{"formula": "Ag4RhCa5", "sg": "P4/mmm, no. 123", "xc": "r2SCAN meta-GGA", "unscreened Drude plasma frequency ħω_p [eV]": 5.08, "smallest principal Drude plasma energy ħω_p [eV]": 4.95, "position of the lowest plasmon resonance [eV]": 10.26, "−ε_1/ε_2 at 633 nm": 1.1, "total solar absorptance of an opaque surface [%]": 29, "T_vis of a 10 nm film [%]": 46}
{"formula": "ZnAg8Ca3", "sg": "R3m, no. 160", "xc": "r2SCAN meta-GGA", "unscreened Drude plasma frequency ħω_p [eV]": 4.52, "smallest principal Drude plasma energy ħω_p [eV]": 4.06, "position of the lowest plasmon resonance [eV]": 9.12, "−ε_1/ε_2 at 633 nm": 1.9, "total solar absorptance of an opaque surface [%]": 22, "T_vis of a 10 nm film [%]": 47}
{"formula": "hcp Zn", "experiment": "plasma energy 10 eV", "xc": "r2SCAN meta-GGA", "unscreened Drude plasma frequency ħω_p [eV]": 9.28, "smallest principal Drude plasma energy ħω_p [eV]": 8.53, "position of the lowest plasmon resonance [eV]": 12.87, "onset of interband transitions [eV]": 0.66, "−ε_1/ε_2 at 633 nm": 0.24, "total solar absorptance of an opaque surface [%]": 22}
{"formula": "AlZn2Pd5", "sg": "Pbam, no. 55", "xc": "r2SCAN meta-GGA", "unscreened Drude plasma frequency ħω_p [eV]": 4.46, "smallest principal Drude plasma energy ħω_p [eV]": 4.22, "−ε_1/ε_2 at 633 nm": 0.61, "total solar absorptance of an opaque surface [%]": 34, "T_vis of a 10 nm film [%]": 27, "hyperbolic window width [eV]": 0.00}
{"formula": "BiInCa", "sg": "Pnma, no. 62", "xc": "r2SCAN+rVV10", "unscreened Drude plasma frequency ħω_p [eV]": 2.72, "smallest principal Drude plasma energy ħω_p [eV]": 2.54, "position of the lowest plasmon resonance [eV]": 11.66, "total solar absorptance of an opaque surface [%]": 48, "T_vis of a 10 nm film [%]": 21, "hyperbolic window width [eV]": 0.00}
{"formula": "IrMgSb", "sg": "F-43m, no. 216", "xc": "r2SCAN meta-GGA", "unscreened Drude plasma frequency ħω_p [eV]": 6.51, "position of the lowest plasmon resonance [eV]": 3.36, "spectral width of the transmission window above the plasmon [eV]": 0.00, "−ε_1/ε_2 at 633 nm": 0.23, "total solar absorptance of an opaque surface [%]": 35, "T_vis of a 10 nm film [%]": 39}
{"formula": "BeRu2W", "sg": "Fm-3m, no. 225", "xc": "r2SCAN meta-GGA", "unscreened Drude plasma frequency ħω_p [eV]": 2.58, "position of the lowest plasmon resonance [eV]": 16.71, "total solar absorptance of an opaque surface [%]": 44, "T_vis of a 10 nm film [%]": 10, "average interband contribution to Im(ε) in the 800–2500 nm range": 14}
{"formula": "ZrPtCuZn", "sg": "F-43m", "xc": "r2SCAN meta-GGA", "unscreened Drude plasma frequency ħω_p [eV]": 4.64, "position of the lowest plasmon resonance [eV]": 13.93, "−ε_1/ε_2 at 633 nm": 0.03, "total solar absorptance of an opaque surface [%]": 45, "T_vis of a 10 nm film [%]": 39, "average interband contribution to Im(ε) in the 800–2500 nm range": 30}
{"formula": "BiGa4Mg5", "sg": "P4/mmm, no. 123", "xc": "r2SCAN meta-GGA", "unscreened Drude plasma frequency ħω_p [eV]": 8.92, "smallest principal Drude plasma energy ħω_p [eV]": 6.89, "position of the lowest plasmon resonance [eV]": 12.86, "−ε_1/ε_2 at 633 nm": 5.3, "total solar absorptance of an opaque surface [%]": 13, "T_vis of a 10 nm film [%]": 41}
{"formula": "Au3RhSr2Ge4", "sg": "P-4m2, no. 115", "xc": "r2SCAN meta-GGA", "unscreened Drude plasma frequency ħω_p [eV]": 4.89, "smallest principal Drude plasma energy ħω_p [eV]": 2.92, "position of the lowest plasmon resonance [eV]": 13.19, "−ε_1/ε_2 at 633 nm": 0.67, "total solar absorptance of an opaque surface [%]": 37, "T_vis of a 10 nm film [%]": 42}
{"formula": "Ag4EuSb2", "sg": "R-3m, no. 166", "xc": "r2SCAN meta-GGA", "unscreened Drude plasma frequency ħω_p [eV]": 2.81, "smallest principal Drude plasma energy ħω_p [eV]": 2.70, "position of the lowest plasmon resonance [eV]": 10.79, "total solar absorptance of an opaque surface [%]": 55, "T_vis of a 10 nm film [%]": 24, "hyperbolic window width [eV]": 0.00}
{"formula": "BiGa3", "sg": "P4mm, no. 99", "xc": "r2SCAN meta-GGA", "unscreened Drude plasma frequency ħω_p [eV]": 7.32, "smallest principal Drude plasma energy ħω_p [eV]": 6.53, "position of the lowest plasmon resonance [eV]": 13.90, "−ε_1/ε_2 at 633 nm": 0.46, "total solar absorptance of an opaque surface [%]": 23, "T_vis of a 10 nm film [%]": 8}
{"formula": "Mg2InSn3", "sg": "P4/mmm", "xc": "r2SCAN meta-GGA", "unscreened Drude plasma frequency ħω_p [eV]": 7.96, "smallest principal Drude plasma energy ħω_p [eV]": 6.19, "position of the lowest plasmon resonance [eV]": 12.51, "−ε_1/ε_2 at 633 nm": 1.5, "total solar absorptance of an opaque surface [%]": 16, "T_vis of a 10 nm film [%]": 14}
{"formula": "Au5Mn2", "sg": "C2/m, no. 12", "xc": "r2SCAN meta-GGA", "unscreened Drude plasma frequency ħω_p [eV]": 4.91, "smallest principal Drude plasma energy ħω_p [eV]": 4.55, "−ε_1/ε_2 at 633 nm": 0.35, "total solar absorptance of an opaque surface [%]": 36, "T_vis of a 10 nm film [%]": 21, "average interband contribution to Im(ε) in the 800–2500 nm range": 42}
{"formula": "Ga9Mn2Ca", "sg": "P6/mmm, no. 191", "xc": "r2SCAN meta-GGA", "unscreened Drude plasma frequency ħω_p [eV]": 2.90, "smallest principal Drude plasma energy ħω_p [eV]": 2.34, "position of the lowest plasmon resonance [eV]": 14.31, "total solar absorptance of an opaque surface [%]": 40, "T_vis of a 10 nm film [%]": 15, "hyperbolic window width [eV]": 0.00}
{"formula": "CuRh9Ta2", "sg": "P4/mmm, no. 123", "xc": "r2SCAN meta-GGA", "unscreened Drude plasma frequency ħω_p [eV]": 4.88, "smallest principal Drude plasma energy ħω_p [eV]": 4.08, "position of the lowest plasmon resonance [eV]": 10.04, "−ε_1/ε_2 at 633 nm": 0.18, "total solar absorptance of an opaque surface [%]": 32, "T_vis of a 10 nm film [%]": 14}